Computed values

Within DFT-r2SCAN, monoclinic CoFe₅Ge₆ (#10) is found to have a volumetric mass density of 7.40 g/cm³, a decomposition energy (negative if stable) of 77 meV per atom, an atomization energy per atom of 4.27 eV/atom and a DOS at the Fermi level of 0.46 per eV per atom. Within DFT-r2SCAN, orthorhombic TcZr₂₃N₁₂ (#25) (ISPIN = 1) is found to have a volumetric mass density of 6.86 g/cm³, an atomization energy per atom of 6.73 eV/atom and a DOS at the Fermi level of 0.389 per eV per atom. Within optB86b-vdW, tetragonal Ta₂Te (#129) is found to have a volumetric mass density of 12.58 g/cm³, a decomposition energy (negative if stable) of -7 meV per atom and a DOS at the Fermi level of 0.81 per eV per atom. Within r2SCAN+U, alpha′-V₂NaO₅ is found to have a volumetric mass density of 3.49 g/cm³ and a decomposition energy (negative if stable) of -4 meV per atom. Experimentally, V2NaO5 (α', Pmn21) has a density of 3.42 g/cm³ (directly measured density). trigonal Al₈Mg₃La (#156) was studied in DFT-r2SCAN, where its volumetric mass density equals 3.05 g/cm³, its decomposition energy (negative if stable) equals 26 meV per atom, its atomization energy per atom equals 3.30 eV/atom and its DOS at the Fermi level equals 0.34 per eV per atom. Within r2SCAN+rVV10, tetragonal thallium tetrafluoroaluminate (TlAlF₄) (#127) is found to have a volumetric mass density of 6.33 g/cm³, a decomposition energy (negative if stable) of -24 meV per atom and an atomization energy per atom of 4.90 eV/atom. As measured, TlAlF4 (tetragonal, P4/mmm) has a density of 6.09 g/cm³. Within r2SCAN+rVV10, Nd3MnBi5 (P63/mcm) is found to have a volumetric mass density of 9.86 g/cm³, a decomposition energy (negative if stable) of 76 meV per atom and a DOS at the Fermi level of 0.37 per eV per atom. rhombohedral Al₃Gd₂ (#166) was studied in DFT-r2SCAN, where its volumetric mass density equals 5.83 g/cm³, its decomposition energy (negative if stable) equals 52 meV per atom, its atomization energy per atom equals 4.24 eV/atom and its DOS at the Fermi level equals 0.47 per eV per atom. trigonal ordered Mg₀.₅Zn₀.₅O (#156) was studied in DFT-r2SCAN, where its volumetric mass density equals 4.28 g/cm³, its decomposition energy (negative if stable) equals 54 meV per atom and its atomization energy per atom equals 4.46 eV/atom. cubic Ga₄Ni₄La₃ (#217) was studied in DFT-r2SCAN, where its volumetric mass density equals 7.41 g/cm³, its decomposition energy (negative if stable) equals 23 meV per atom, its atomization energy per atom equals 4.37 eV/atom and its DOS at the Fermi level equals 0.57 per eV per atom. monoclinic InCdAgSe₃ (#8) was studied in r2SCAN+rVV10, where its volumetric mass density equals 5.66 g/cm³, its decomposition energy (negative if stable) equals 13 meV per atom and its atomization energy per atom equals 3.09 eV/atom. Within r2SCAN+U, hexagonal Fe₂Cs₃F₉ (#194) is found to have a volumetric mass density of 4.40 g/cm³ and a decomposition energy (negative if stable) of 0 meV per atom. Within r2SCAN+rVV10, defect chalcopyrite mercury gallium selenide is found to have a volumetric mass density of 6.10 g/cm³, a decomposition energy (negative if stable) of -28 meV per atom and an atomization energy per atom of 3.11 eV/atom. Experimentally, it has a density of 6.18 g/cm³ (defect chalcopyrite). trigonal V₆Ta₃C₆F (#162) (ISPIN = 1) was studied in DFT-r2SCAN, where its volumetric mass density equals 9.07 g/cm³, its atomization energy per atom equals 6.79 eV/atom and its DOS at the Fermi level equals 0.574 per eV per atom. Within DFT-r2SCAN, orthorhombic Al₂Pd₃Hf₃ (#63) is found to have a volumetric mass density of 10.65 g/cm³, a decomposition energy (negative if stable) of 113 meV per atom, an atomization energy per atom of 5.49 eV/atom and a DOS at the Fermi level of 0.70 per eV per atom. Within DFT-r2SCAN, monoclinic Al₂MnSi (#14) is found to have a volumetric mass density of 3.84 g/cm³, a decomposition energy (negative if stable) of 88 meV per atom and an atomization energy per atom of 3.93 eV/atom. trigonal MoBe₃₅O₃₆ (#156) was studied in DFT-r2SCAN, where its volumetric mass density equals 3.21 g/cm³ and its atomization energy per atom equals 6.19 eV/atom. tetragonal SnBeAg₂Se₄ (#121) was studied in DFT-r2SCAN, where its volumetric mass density equals 5.60 g/cm³, its decomposition energy (negative if stable) equals 39 meV per atom and its atomization energy per atom equals 3.28 eV/atom. Within DFT-r2SCAN, eta-manganese(II) nitride is found to have a volumetric mass density of 6.05 g/cm³, a decomposition energy (negative if stable) of -47 meV per atom, an atomization energy per atom of 4.44 eV/atom and a DOS at the Fermi level of 0.28 per eV per atom. Within DFT-r2SCAN, orthorhombic CuCa₂₆F₅₄ (#71) is found to have a volumetric mass density of 3.28 g/cm³, a decomposition energy (negative if stable) of 13 meV per atom and an atomization energy per atom of 5.43 eV/atom. Sc17Ru9Hg9 (Cm) was studied in MS2, where its volumetric mass density equals 8.71 g/cm³ and its DOS at the Fermi level equals 0.47 per eV per atom. monoclinic Nb₂ScO₆ (#14) was studied in DFT-r2SCAN, where its volumetric mass density equals 5.08 g/cm³, its decomposition energy (negative if stable) equals 45 meV per atom, its atomization energy per atom equals 6.88 eV/atom and its DOS at the Fermi level equals 0.33 per eV per atom. Within DFT-r2SCAN, triclinic LiKSe₂O₇ (#2) is found to have a volumetric mass density of 3.34 g/cm³, a decomposition energy (negative if stable) of 1 meV per atom and an atomization energy per atom of 3.69 eV/atom. monoclinic Sn₃MgCa₃ (#12) was studied in r2SCAN+rVV10, where its volumetric mass density equals 4.14 g/cm³, its decomposition energy (negative if stable) equals 38 meV per atom, its atomization energy per atom equals 3.38 eV/atom and its DOS at the Fermi level equals 0.32 per eV per atom. Within DFT-r2SCAN, cubic Cu₇Ge (#225) is found to have a volumetric mass density of 9.05 g/cm³, a decomposition energy (negative if stable) of 11 meV per atom, an atomization energy per atom of 3.88 eV/atom and a DOS at the Fermi level of 0.23 per eV per atom. tetragonal Pb₈Te (#139) was studied in DFT-r2SCAN, where its volumetric mass density equals 10.54 g/cm³, its decomposition energy (negative if stable) equals 111 meV per atom, its atomization energy per atom equals 2.75 eV/atom and its DOS at the Fermi level equals 0.60 per eV per atom. Within DFT-r2SCAN, CdInPS (R3m) is found to have a volumetric mass density of 4.71 g/cm³, a decomposition energy (negative if stable) of 12 meV per atom and an atomization energy per atom of 3.03 eV/atom. orthorhombic CuSc₄S₂ (#63) was studied in DFT-r2SCAN, where its volumetric mass density equals 3.81 g/cm³, its decomposition energy (negative if stable) equals 14 meV per atom, its atomization energy per atom equals 4.99 eV/atom and its DOS at the Fermi level equals 0.43 per eV per atom. Ti3Pd4 (Cmcm) was studied in DFT-r2SCAN, where its volumetric mass density equals 8.75 g/cm³, its decomposition energy (negative if stable) equals 5 meV per atom, its atomization energy per atom equals 4.94 eV/atom and its DOS at the Fermi level equals 0.69 per eV per atom. Within DFT-r2SCAN, orthorhombic Rh₃BaGe₂ (#74) is found to have a volumetric mass density of 9.00 g/cm³, a decomposition energy (negative if stable) of -29 meV per atom, an atomization energy per atom of 5.07 eV/atom and a DOS at the Fermi level of 0.31 per eV per atom. Within r2SCAN+rVV10, tetragonal Hg₂Ca₃ (#127) is found to have a volumetric mass density of 5.85 g/cm³, a decomposition energy (negative if stable) of 2 meV per atom, an atomization energy per atom of 2.14 eV/atom and a DOS at the Fermi level of 0.72 per eV per atom. Within DFT-PBEsol, FeB-type PtY is found to have a volumetric mass density of 11.01 g/cm³, a decomposition energy (negative if stable) of -91 meV per atom and a DOS at the Fermi level of 0.57 per eV per atom.